Calculated properties

AlNiCo [P3m1] | LDA | density of states within about 0.2 eV of the Fermi energy 0.984 states/eV per atom | spin polarization around the Fermi energy -50.15 % | highest spin magnetic moment among all atomic sites 1.644 μB
Pt6MnCr [P4/mmm] | PBEsol | density of states within about 0.2 eV of the Fermi energy 1.112 states/eV per atom | spin polarization around the Fermi energy 48.38 % | highest spin magnetic moment among all atomic sites 3.715 μB | magnetocrystalline anisotropy per atom (positive favours an easy axis over an easy plane) 0.021 meV per atom | magnetocrystalline anisotropy energy density (positive for an easy axis) 0.229 MJ/m³ | orbital moment m_orb of the most strongly magnetic element 0.058 μB